Formula & Symmetry & Theory & Result \\
\hline
Pb₂Cs₂TeS₂ & C2/m & r2SCAN+rVV10 shifted to the HSE06 gap & linear absorption coefficient (direct transitions, 589 nm) 7.4 per μm \\
IrHfYO₆ & P-31c & r2SCAN shifted to the HSE06 gap & linear absorption coefficient (direct transitions, 589 nm) 22 per μm \\
Pu₄Al₄O₁₁ & Pm & r2SCAN shifted to the HSE06 gap & linear absorption coefficient (direct transitions, 589 nm) 21 per μm \\
NbIr₃Ba₄O₁₂ & R-3m & r2SCAN shifted to the HSE06 gap & linear absorption coefficient (direct transitions, 589 nm) 26 per μm \\
FeON & I4/mmm & r2SCAN shifted to the HSE06 gap & linear absorption coefficient (direct transitions, 589 nm) 15 per μm \\
CrAgNaCl₆ & C2 & r2SCAN+U shifted to the HSE06 gap & linear absorption coefficient (direct transitions, 589 nm) 6.5 per μm \\
RuCuTlCl₆ & P2₁ & r2SCAN+rVV10 shifted to the HSE06 gap & linear absorption coefficient (direct transitions, 589 nm) 14 per μm \\
AuCsBr₂Cl & I4/mmm & r2SCAN+rVV10 shifted to the HSE06 gap & linear absorption coefficient (direct transitions, 589 nm) 40 per μm \\
Fe₂Sr₃O₈ & R-3m & r2SCAN+U shifted to the HSE06 gap & linear absorption coefficient (direct transitions, 589 nm) 13 per μm \\
HfU₂Rb₂Se₆ & C2/m & r2SCAN+rVV10 shifted to the HSE06 gap & linear absorption coefficient (direct transitions, 589 nm) 7.0 per μm \\
IrRbHCl₆ & Pm & r2SCAN+rVV10 shifted to the HSE06 gap & linear absorption coefficient (direct transitions, 589 nm) 39 per μm \\
Pd₂HgLiF₈ & C2/m & r2SCAN shifted to the HSE06 gap & linear absorption coefficient (direct transitions, 589 nm) 13 per μm \\
BaZrS₃ (barium zirconium sulfide) & P6₃/mmc & r2SCAN+rVV10 shifted to the HSE06 gap & linear absorption coefficient (direct transitions, 589 nm) 15 per μm \\
TaP₂O₈ & Pnma & r2SCAN shifted to the HSE06 gap & linear absorption coefficient (direct transitions, 589 nm) 5.3 per μm \\
AgBa₃Si₂O₈ & C2/m & r2SCAN shifted to the HSE06 gap & linear absorption coefficient (direct transitions, 589 nm) 22 per μm \\
AuPtF₆ & C2/c & r2SCAN shifted to the HSE06 gap & linear absorption coefficient (direct transitions, 589 nm) 25 per μm \\
IrRuBa₃LiO₉ & P6₃mc & r2SCAN shifted to the HSE06 gap & linear absorption coefficient (direct transitions, 589 nm) 33 per μm \\
PuAgLiO₄ & Imma & r2SCAN shifted to the HSE06 gap & linear absorption coefficient (direct transitions, 589 nm) 29 per μm \\
Na2LiNiCl6 & P1 & r2SCAN+U shifted to the HSE06 gap & linear absorption coefficient (direct transitions, 589 nm) 18 per μm \\
NiFr₂Po₂ & Immm & r2SCAN shifted to the HSE06 gap + spin-orbit coupling & linear absorption coefficient (direct transitions, 589 nm) 25 per μm; ideal PCE at 0.5 μm absorber thickness (direct transitions only) 20.2 % \\
Ag3Br5 & P-1 & r2SCAN+rVV10 shifted to the HSE06 gap & linear absorption coefficient (direct transitions, 589 nm) 3.0 per μm \\
CsGeTaS5 & P-1 & r2SCAN+rVV10 shifted to the HSE06 gap & linear absorption coefficient (direct transitions, 589 nm) 11 per μm \\
NpBa₂Cs₃S₆ & C2/m & r2SCAN+rVV10 shifted to the HSE06 gap & linear absorption coefficient (direct transitions, 589 nm) 0.56 per μm; ideal PCE at 0.5 μm absorber thickness (direct transitions only) 12.9 % \\
PuCuLiSe₃ & Cmcm & r2SCAN shifted to the HSE06 gap & linear absorption coefficient (direct transitions, 589 nm) 23 per μm \\